Computed values

Cd2S2TeZn (Cm, no. 8) by HSE06 => energy of mixing from Zn3S2Te and Cd3S2Te in the Imm2 structure 12.76 meV/atom